First-principles data

| Formula | System | Method | Remark | Segregation energy from the same defect in bulk CoSi2 (negative if bound) [eV] |
|---|---|---|---|---|
| diffusion of the interstitial B along the Σ5 (310)[001] symmetric tilt grain boundary in fluorite CoSi2 | - | DFT (PBEsol) | not checked against measurements; the defect's lowest form includes an antisite, and might come apart; some host atoms leave their sites in the lowest form | -0.88 |
| diffusion of the Si vacancy along the coincidence interface of Si-terminated CoSi2(111) with Si-terminated 3C-SiC(111) | matched at 9:13 surface cells, rotated by 13.9°, SiC strained by 1.5% and 1.5% | RPBE | the same calculation in r2SCAN missed its lab check; an idealized interface | -0.59 |